First-principles data

We ran PBEsol with a finer k-mesh on r2SCAN+rVV10 geometries on a shorted thin-film capacitor of wurtzite-structured Al<sub>0.67</sub>Sc<sub>0.33</sub>N(0001) with Ir-terminated IrAl(001) as top and bottom electrodes (8 cation layers, cation-ordered alloy with the minority species in zigzag chains, CsCl-structured IrAl strained into lattice match with the film, sharp-interface monodomain model) (remark: the same calculation in HSE06 missed its lab check; the electrode is strained by up to 5.7%) and found that its n-type Schottky barrier with polarisation pointing away from the interface is 1.43 eV, its electron barrier height for polarization directed toward the interface is 1.00 eV, its Schottky barrier for holes Φ<sub>Bp</sub> (P away from the contact) is 1.26 eV and its p-type Schottky barrier with polarisation pointing towards the interface is 1.69 eV.
When a surface O atom (bonded to H, and to Al of the adsorbate; accepting an H bond from O; 1.1 Å above the adsorbate-free surface's top heavy atom) beside reacted AlCl (turned into AlClHO (with OH from the slab, on O and Si)) on α-cristobalite SiO<sub>2</sub>(101) slab with single (Q3) silanols at a coverage of 4.9 nm⁻² (adsorbate coverage of 0.61 per nm²) is calculated with r2SCAN+rVV10 (remark: other products may be lower), the bond length d(O-H) is 0.96 angstrom, the O–Al bond length to the adsorbate is 1.73 angstrom and the r(H···A) as hydrogen-bond acceptor from O–H is 1.61 angstrom.
When the reaction Ta-O + NH3 → Ta-NH2 + H-O of one molecule with one Ta-O bond in Ta<sub>2</sub>O<sub>5</sub> in non-crystalline form (one scissile bond of 2.04 Å selected for a low-lying transition state, with 6 O around the target Ta and 2 Ta around the leaving O, whose other bond is at 110° to it) is calculated with r2SCAN+rVV10 (remark: this method missed its lab check on reaction energies; a learned potential made the glass; other bonds change too; the search is unsure in glasses with a metal; the attacked bond doesn't fully break), the Δ<sub>r</sub>E relative to the infinitely separated molecule and glass, negative if exoergic is -0.08 eV.
When the reaction C3H7O* → C3H6 + O* + H* at a full inhibitor layer of isopropanol (bound by iPrOH → C3H7O* + ½ H2; 3.8 per nm²) on bare Ru(0001) surface (1.57 nm² surface unit cell) is calculated with r2SCAN+rVV10 (remark: this method missed its lab check on layers' densities and losses; the saddle may be that of another motion), the E<sub>a</sub> is 1.24 eV.
We ran scalar-relativistic LDA on an isolated pair of neutral Al and As atoms (lowest electronic state found, head-on collision, by centre-of-mass energy) (remark: not checked against measurements) and found that its minimum approach distance at an energy of 1 eV is 1.680 angstrom, its minimum approach distance at an energy of 3 eV is 1.599 angstrom, its minimum approach distance at an energy of 10 eV is 1.425 angstrom, its minimum approach distance at an energy of 30 eV is 1.190 angstrom, its minimum approach distance at an energy of 100 eV is 0.908 angstrom and its minimum approach distance at an energy of 300 eV is 0.690 angstrom.
When a surface Pt atom (bonded to 9 Pt, and to Hf of the adsorbate; level with the adsorbate-free surface's top heavy atom; one of 3 alike) beside the adsorbed product of the step HfCl4 → HfCl3* + Cl* on bare Pt(111) (coverage 0.94 per nm²) is calculated with RPBE ΔSCF on r2SCAN+rVV10 geometries (remark: its lab check passed, but had no case like this; the program warned about the relaxation's electronic state; the product may have lower forms), the platinum 4f7/2 electron binding energy below the Fermi level after calibration against a single experimental peak is 71.02 eV and the binding energy offset of the platinum 4f7/2 photoemission peak from the substrate's own peak is -0.04 eV.
We ran optB88-vdW//r2SCAN+rVV10 on (cyclopentadienyl)tris(dimethylamido)hafnium adsorbed on a full inhibitor layer of diethyl sulfide (bound by Et2S → C2H5S* + C2H5*; 2.7 per nm²), less one molecule per cell, on bare W(110) surface (1.48 nm² surface unit cell) (remark: not checked against measurements; the inhibitors move aside, over an unknown barrier) and found that its energy of molecular adsorption, with negative values meaning bound is -1.19 eV.
We ran HSE06 on r2SCAN geometries on an O atom (bonded to 2 In and 2 Zn; 3.72 Å from the defect) at interstitial H (charge +1; as a hydroxyl; nearest metals Ga at 2.4 Å, Zn at 2.5 Å, In at 2.9 Å, Zn at 2.9 Å and Zn at 3.0 Å) in InGaZnO<sub>4</sub> (amorphous, low density, 5.24 g/cm³) (remark: such values missed their lab check; a learned potential made the glass; includes a lasting rearrangement of the glass) and found that its oxygen-17 quadrupolar coupling C_Q is 1.52 MHz.
When the reaction HfCp2Me2 → C12H15Hf* + H* (by C-H scission; HfCp2Me2 = bis(cyclopentadienyl)dimethylhafnium) on bare Cu(111) (0.88 nm² cell, gas at 10 Pa) is calculated with transition-state theory on r2SCAN+rVV10 (remark: this method missed its lab check on sticking probabilities; assumes that the H is carried off; with estimated vibrations), the log10(net TOF / s⁻¹) at 150 °C, without competing reactions is -4.8, the log10(net TOF / s⁻¹) at 250 °C, without competing reactions is -4.3, the log10(net TOF / s⁻¹) at 350 °C, without competing reactions is -3.9 and the log10(net TOF / s⁻¹) at 450 °C, without competing reactions is -3.6.
When the gas-phase dissociative electron attachment e⁻ + AlMe2(OH) → AlMe(OH) + CH3⁻ is calculated with PBE0-D3(BJ)//ωB97X-D3(BJ) (remark: not checked against measurements), the reaction threshold energy from thermochemistry at 0 K is 3.44 eV.
When tetrakis(ethylmethylamido)hafnium adsorbed on bare amorphous HfO2 (1.19 nm² cell) is calculated with transition-state theory on optB88-vdW//r2SCAN+rVV10 (remark: not checked against measurements; crowded by its periodic images; one patch of a glass that a learned potential made; the adsorbed molecule has a nearly broken bond), the Arrhenius activation energy E<sub>a</sub>,des for desorption of the intact molecule, T = 250 °C is 3.47 eV, the log10(k<sub>des</sub>/s⁻¹) for molecular desorption at 150 °C is -19.1, the log10(k<sub>des</sub>/s⁻¹) for molecular desorption at 250 °C is -11.1, the log10(k<sub>des</sub>/s⁻¹) for molecular desorption at 350 °C is -5.8 and the log10(k<sub>des</sub>/s⁻¹) for molecular desorption at 450 °C is -1.9.
We ran HSE06 on r2SCAN geometries on a Zn atom (bonded to 4 O at 1.94 to 2.07 Å) in a-Ga-Zn-O (cation ratio Ga:Zn = 1:5) (quenched sample no. 1, free of defects) (remark: such values missed their lab check; a learned potential made the glass) and found that its ⁶⁷Zn quadrupole coupling constant (C_Q) is -17.3 MHz.
We ran ωB97X-D3(BJ) on gaseous NbEtF4⁻ (doublet, anion of: ethyltetrafluoroniobium) and found that its Hirshfeld charge on Nb is 0.74 e, its charge on the ethyl moiety from Hirshfeld population analysis is -0.30 e, its lowest F Hirshfeld atomic charge is -0.39 e, its max. Hirshfeld charge on one F atom is -0.33 e, its spin population (Hirshfeld) of the niobium atom is 0.83 and its Hirshfeld spin pop. on Et is 0.04.
We ran harmonic transition-state theory on r2SCAN+rVV10//rev-vdW-DF2 on breakdown of SiCl<sub>2</sub>N(CH<sub>3</sub>)<sub>2</sub> already adsorbed on Ni/Si-terminated NiSi(111) into N(CH<sub>3</sub>)<sub>2</sub>* and SiCl<sub>2</sub>* (remark: the same calculation in rev-vdW-DF2 missed its lab check on barriers) and found that its log10 of the forward rate constant in s⁻¹ at 200 °C is 5.6, its log10 of the forward rate constant in s⁻¹ at 300 °C is 7.1, its log10 of the forward rate constant in s⁻¹ at 400 °C is 8.1 and its log10(k<sub>rev</sub>/s⁻¹) at 300 °C, per site at unit coverages is 5.6.
When an N atom (in C2H6N; bonded to 2 C, and to Si of the surface) of the adsorbed product of the step HfCp(NMe2)3 → Hf(C5H5)(NMe2)2* + NMe2* on clean Si(100)-p(2×2) with buckled dimers (adsorbate coverage of 0.85 per nm²) is calculated with r2SCAN+rVV10 (remark: the product may have lower forms), the d<sub>min</sub>(N–C) is 1.45 angstrom, the longest N–C bond length is 1.46 angstrom, the d(N–Si_surf) is 1.75 angstrom and the z − z(top heavy atom of the adsorbate-free surface) is 1.4 angstrom.
We ran RPBE//r2SCAN+rVV10 on the reaction Ni(hfac)2* + 2 H* (on O) → Ni vacancy holding 2 H + Ni(hfac)2(g) at a top Ni atom (originally bonded to 5 O) on adsorbate-free NiO(100) (surface unit cell of 1.38 nm²) (remark: not checked against measurements; a structure isn't fully relaxed; another spin state is close in energy; crowded by its periodic images) and found that its energy change on desorption of the etch product is -1.09 eV.
When the reaction C5H13O2Si* + H* → C3H8 + C2H6O2Si* at a full inhibitor layer of trimethoxy(propyl)silane (bound by Si(nPr)(OMe)3 + H* → SiC5H13O2* + CH4O; 1.8 per nm²) on O-covered TiN(111) (1 ML O in the sites the next N layer would occupy), 1/3 of the O carrying H (1.62 nm² surface unit cell) is calculated with RPBE//r2SCAN+rVV10 (remark: r2SCAN+rVV10 missed its lab check on layers' densities and losses), the overall reaction energy to the desorbed, non-interacting products is -0.58 eV.
When gaseous nOctSH (name: 1-octanethiol) is calculated with r2SCAN-D4//ωB97X-D3(BJ), the AIE is 8.22 eV.
When the reaction CO2* → CO* + O* on Ir(111) precovered with 5.8 O per nm² (1.03 nm² cell) is calculated with RPBE//rev-vdW-DF2 (remark: not checked against measurements), the reaction energy with each species adsorbed separately is 0.21 eV.
When the gas-phase dissociative electron attachment e⁻ + TiCl(NMe2) → Ti(NMe2) + Cl⁻ is calculated with ωB97M-V//ωB97X-D3(BJ) (remark: not checked against measurements; a ground state's spin is unsure), the reaction threshold energy from thermochemistry at 0 K is 1.56 eV.
When the gas-phase reaction AlClF2 → AlF2 + Cl is calculated with a collision-limit estimate on ωB97M(2)//PBE0-D3(BJ) with Lindemann falloff (remark: not checked against measurements), the upper bound on the rate constant as log10(k/s⁻¹), 300 °C, 100 Pa N<sub>2</sub> is -29.8.
We ran r2SCAN on (Mg, Sn)-codoped w-AlN with Mg on 4.17% and Sn on 4.17% of cation sites (no applied stress, one SQS realization with cell contents Al<sub>44</sub>Mg<sub>2</sub>Sn<sub>2</sub>N<sub>48</sub>) and found that its piezoelectrically stiffened longitudinal sound velocity along the c axis is 10.59 km s⁻¹.
We ran optB88-vdW//rev-vdW-DF2 on scission of SiClF<sub>2</sub>* into SiF<sub>2</sub>* and Cl* on the (011) face of PtSi terminated by Si (axes b < a < c) (remark: the same calculation in rev-vdW-DF2 missed its lab check) and found that its E<sub>TS</sub> − E<sub>IS</sub>, with the adsorbed reactant as initial state is 0.39 eV.
We ran DD-r2SCAN on Au on Zr's site in monoclinic ZrO2 in P21/c (in its lowest form at each charge) (remark: not checked against measurements) and found that its trap level E<sub>t</sub> − E<sub>v</sub> (2+/+) is 0.76 eV, its d(E<sub>T</sub> − E<sub>V</sub>)/dp, +2/+1 level is 5 meV/GPa and its pressure coefficient of the depth of the (+2/+1) charge transition level below the conduction band edge is -3 meV/GPa.
We ran r2SCAN+rVV10 on monoclinic (P21/c) ZrO2 with Ce on 3.12% of the cation sites (stress-free, one quasi-random Zr31CeO64 cell) and found that its effective coordination number around Ce is 6.7, its average bond length of Ce is 2.250 angstrom, its effective coordination number around Zr is 6.7, its average bond length of Zr is 2.144 angstrom, its effective coordination number around O is 3.4 and its average bond length of O is 2.147 angstrom.
We ran scalar-relativistic CCSD(T) on an isolated pair of neutral Mn and Ta atoms (lowest electronic state found, classical scattering by the repulsive part of the potential, by centre-of-mass energy) (remark: not checked against measurements; less sure, as one determinant describes the pair poorly) and found that its diffusion cross-section Q⁽¹⁾ at E = 100 eV is 3.78 Å², its diffusion cross-section Q⁽¹⁾ at E = 300 eV is 2.53 Å², its diffusion cross-section Q⁽¹⁾ at E = 1000 eV is 1.50 Å² and its diffusion cross-section Q⁽¹⁾ at E = 3000 eV is 0.831 Å².
When the gas-phase reaction Ru(C2H4)(CO)4 → Ru(CO)4 + C2H4 is calculated with a collision-limit estimate on PBE0-D3(BJ) (remark: not checked against measurements), the upper-bound log10 k(p→∞) at 200 °C, with k in s⁻¹ is 4.8, the upper-bound log10 k(p→∞) at 300 °C, with k in s⁻¹ is 7.2 and the upper-bound log10 k(p→∞) at 400 °C, with k in s⁻¹ is 8.9.
When one Ir atom on free-standing pristine monolayer 1T-TiS2 is calculated with RPBE on r2SCAN+rVV10 geometries (remark: not checked against measurements), the out-of-plane migration barrier through the layer from the landing site is 1.26 eV and the penetration barrier through the sheet from the most stable site is 1.45 eV.
When GaCl3 adsorbed on a full inhibitor layer of (dimethylamino)trimethylsilane (bound by SiMe3(NMe2) + H* → SiC3H9* + C2H7N; 2.7 per nm²), less one molecule per cell, on a-Al<sub>2</sub>O<sub>3</sub> (7.2 OH/nm²) (supercell area 1.11 nm², p<sub>gas</sub> = 10 Pa) is calculated with transition-state theory on rev-vdW-DF2//r2SCAN+rVV10 (remark: not checked against measurements; one patch of a glass that a learned potential made; the slab has a lower form; with estimated vibrations), the log₁₀ of the equilibrium fractional surface coverage of the undissociated molecule at 250 °C, reactions excluded is 0.0.
We ran ωB97M-V//ωB97X-D3(BJ) on gas-phase negative ion formation via e⁻ + RuO<sub>2</sub>I → RuO<sub>2</sub>⁻ + I (remark: not checked against measurements; unsure, as CCSD(T) disagrees) and found that its reaction threshold energy from thermochemistry at 0 K is -0.38 eV.
When an O vacancy holding one H in amorphous In-Ga-Zn oxide (In:Ga:Zn = 5:1:3) (mean over 5 sites with 3 In + 1 Zn around the site) is calculated with HSE06 (remark: a learned potential made the glass; not checked against measurements; in r2SCAN it would probably ionise first at some sites), the E<sub>a</sub>,min of the single hop from H on metal to hydroxyl, q = +1 is 1.17 eV.
When the gas-phase reaction TeH(SMe) → Te + MeSH is calculated with transition-state theory on ωB97M-V//PBE0-D3(BJ) (remark: not checked against measurements; the products need a change of spin), the base-10 logarithm of the high-pressure limiting rate constant (in s⁻¹) at 200 °C is -1.6, the base-10 logarithm of the high-pressure limiting rate constant (in s⁻¹) at 300 °C is 0.9 and the base-10 logarithm of the high-pressure limiting rate constant (in s⁻¹) at 400 °C is 2.7.